Computed values

We ran OFR2 on the (11-20) surface of MgZrO3 (space group R-3) (10.7 Å film) and found that its ionization potential is 6.21 eV. When a (10-10)-oriented hexagonal lithium iodate surface (14.0 Å film) is calculated with vdW-DF-C09, the ionization potential is 6.36 eV. When the (001) surface of MgZnTe2 (space group Pnma) (11.5 Å film) is calculated with HLE16, the ionization potential is 6.15 eV. When the (010) surface of Sc2Ge2Se5 (space group Cm) (8.2 Å film) is calculated with DFT-PBEsol, the ionization potential is 4.99 eV. When the (110) surface of Ag2PdSnF8 (space group P-1) (11.2 Å film) is calculated with DFT-PBEsol, the ionization potential is 6.57 eV. We ran HISS on a (010)-oriented copper indium disulfide surface (space group No. 33) (3.9 Å film) and found that its ionization potential is 6.26 eV. In the lab, CuInS2 (I-42d) shows an ionisation energy of 5.05 eV. We ran HISS+SOC on the (010) surface of Ag2Se (space group Pnma) (9.6 Å film) and found that its ionization potential is 6.17 eV. When the (110) surface of Zr2Pt2GaBi (space group I-42d) (11.2 Å film) is calculated with DFT-r2SCAN, the ionization potential is 3.96 eV.